| crystal | symmetry | system | method | remark | mean electron effective mass [electron masses] |
|---|---|---|---|---|---|
| SnPbGe2Se4 | Pm | +2.25% biaxial strain in the (001) plane | LDA | doubtful | 0.27 |